DFT results

CaMgS2 (Fd-3m)
functional: HSE06
computed E_gap: 3.72 eV

KPd3GeSi (P-6m2)
functional: r²SCAN
computed E_gap: 0.00 eV

LiBa2BiTe (P63/mmc)
functional: HSE06
computed E_gap: 1.33 eV

SrLaGaTiO6 (R3)
functional: HSE06
computed E_gap: 4.96 eV